First-principles data

Q: What does RPBE on rescaled r2SCAN geometries give for the Si-O pair (Si on Al's site and interstitial O) in RuAl (Pm-3m) (CsCl type structure, 108-site supercell, 1.74 Å apart, sharing no host neighbours, O beside 1 Al and 4 Ru) (remark: not checked against measurements)?
A: The binding energy of the complex (positive if association is favoured) is -0.317 eV.